Within DD-PBE0 on HSE06 geometries, Ti at a substitutional site (Ti_Si) in diamond cubic Si (-1 charge state, electron spin 1/2, approximately tetragonal (D2d) center) (remark: sensitive to the k-mesh) is found to have a sum of Si atomic spin populations of 0.36 electrons and a sum of Ti atomic spin populations of 0.64 electrons.